formula	case	method	theoretical bandgap energy [eV]
B19 AuTi martensite	external pressure of 7.5 GPa	DFT-r2SCAN	0.00